First-principles data

HSE predicts that monoclinic hafnium zirconium titanium nitride Hf₂ZrTi₃N₆ (C2/m) (under uniaxial strain of +0.8% in the [100] direction) has an electronic DOS in a window of about ±0.4 eV centered on the Fermi energy of 0.316 states/eV per atom, a strain energy of 0.818 meV atom⁻¹ and a uniaxial stress (tension positive) of 2.977 GPa.
HSE gives AlB2-type manganese diboride (sheared by +2.25% between the [0001] and [11-20] axes) an electronic DOS in a window of about ±0.4 eV centered on the Fermi energy of 0.086 states/eV per atom, a maximum zone-centre vibrational frequency of the computational cell of 925.9 cm-1, a strain energy of 1.477 meV atom⁻¹ and a shear stress τ of 2.562 GPa.
vdW-DF3-opt2 gives trigonal GeTe₂ (germanium ditelluride) (P-3m1) an electronic DOS in a window of about ±0.4 eV centered on the Fermi energy of 0.636 states/eV per atom.
WC gives hexagonal LiLuAg intermetallic (P-62m) an electronic DOS in a window of about ±0.4 eV centered on the Fermi energy of 0.762 states/eV per atom.
AM05 gives monoclinic yttrium zirconium nitride YZrN₂ (C2/m) an electronic DOS in a window of about ±0.4 eV centered on the Fermi energy of 0.248 states/eV per atom.
LAK predicts that monoclinic lead phosphide PbP (C2/m) has an electronic DOS in a window of about ±0.4 eV centered on the Fermi energy of 0.370 states/eV per atom.
DFT-LDA gives fluorite-type nickel disilicide an electronic DOS in a window of about ±0.4 eV centered on the Fermi energy of 0.273 states/eV per atom.
HSEsol gives L12 PtNi₃ (Pm-3m) an electronic DOS in a window of about ±0.4 eV centered on the Fermi energy of 0.491 states/eV per atom, a spin polarisation in the vicinity of the Fermi level of -54.39 % and a largest local magnetic moment (spin contribution) of 0.949 μ_B.
GGA-PBEsol gives CuTi2Sb2P (Cm) an electronic DOS in a window of about ±0.4 eV centered on the Fermi energy of 0.697 states/eV per atom, a G_H of 53.71 GPa, an aggregate Young's modulus Y (VRH) of 139.5 GPa, a maximum zone-centre vibrational frequency of the computational cell of 287.7 cm-1, a ΔE_mix vs. P-4m2 CuTi₂Sb₃ and P-4m2 CuTi₂P₃ of 87.00 meV atom⁻¹ and a Poisson's ratio (Hill) of 0.299.
LDA (VWN) gives hexagonal titanium tin nitride Ti₃SnN₂ (P6₃/mmc) an electronic DOS in a window of about ±0.4 eV centered on the Fermi energy of 0.563 states/eV per atom.
DFT-LDA gives CaMo2O5 (P21/m) (+1.5% biaxial strain in the (100) plane) an electronic DOS in a window of about ±0.4 eV centered on the Fermi energy of 0.441 states/eV per atom.
BEEF-vdW gives Mn2AlPd9 (P-3m1) an electronic DOS in a window of about ±0.4 eV centered on the Fermi energy of 0.832 states/eV per atom, a spin polarisation in the vicinity of the Fermi level of -3.64 %, a largest local magnetic moment (spin contribution) of 4.008 μ_B and a ΔE_mix vs. Pm-3m MnPd₃ and Pm-3m AlPd₃ of 0.123 meV atom⁻¹.
rVV10 predicts that trigonal palladium platinum sulfide Pd₃PtS₈ (P-3m1) has an electronic DOS in a window of about ±0.4 eV centered on the Fermi energy of 0.325 states/eV per atom, a maximum zone-centre vibrational frequency of the computational cell of 316.8 cm-1 and a ΔE_mix vs. P-3m1 PdS₂ and P-3m1 PtS₂ of 1.666 meV atom⁻¹.
GAM gives tetragonal chromium copper scandium nitride CrCu₂ScN (P4/mmm) an electronic DOS in a window of about ±0.4 eV centered on the Fermi energy of 0.747 states/eV per atom and a spin polarisation in the vicinity of the Fermi level of 3.71 %.
r²SCAN gives orthorhombic AuCuZn₂ intermetallic (Pmmn) an electronic DOS in a window of about ±0.4 eV centered on the Fermi energy of 0.257 states/eV per atom.
GGA-PBEsol gives tetragonal Sc₂HfIn₃ intermetallic (P4/mmm) (remark: doubtful: the cells may be in different spin or electronic states, so their differences needn't come from the stated change) an electronic DOS in a window of about ±0.4 eV centered on the Fermi energy of 0.829 states/eV per atom.
r²SCAN predicts that monoclinic Y₆P₃TeSe₂ (C2/m) has an electronic DOS in a window of about ±0.4 eV centered on the Fermi energy of 0.334 states/eV per atom.
revTPSS gives hexagonal Ta₂RuAl₃ intermetallic (P6₃/mmc) an electronic DOS in a window of about ±0.4 eV centered on the Fermi energy of 0.638 states/eV per atom.
r²SCAN predicts that orthorhombic La₃Y₃Zn₃AlSn₂ (Imm2) (cell parameters taken from La₃Y₃Zn₃AlGa₂) has an electronic DOS in a window of about ±0.4 eV centered on the Fermi energy of 0.556 states/eV per atom.
HSE gives SrAg4Hg (P-6m2) an electronic DOS in a window of about ±0.4 eV centered on the Fermi energy of 0.320 states/eV per atom and a maximum zone-centre vibrational frequency of the computational cell of 178.5 cm-1.
rMS-RPBEl gives cubic ordered PtSi₁.₂₅Ge₀.₇₅ (P-43m) an electronic DOS in a window of about ±0.4 eV centered on the Fermi energy of 0.330 states/eV per atom and a ΔE_mix vs. Fm-3m PtSi₂ and Fm-3m PtGe₂ of 24.35 meV atom⁻¹.
AM05 gives tetragonal calcium lanthanum aluminum oxide Ca₂LaAlO (P4/mmm) an electronic DOS in a window of about ±0.4 eV centered on the Fermi energy of 0.376 states/eV per atom.
vdW-DF2 gives Zr3Nb2WN6 (P3m1) an electronic DOS in a window of about ±0.4 eV centered on the Fermi energy of 0.391 states/eV per atom.
AM05 predicts that trigonal HfV₅C₃N₃ (P3m1) has an electronic DOS in a window of about ±0.4 eV centered on the Fermi energy of 0.527 states/eV per atom.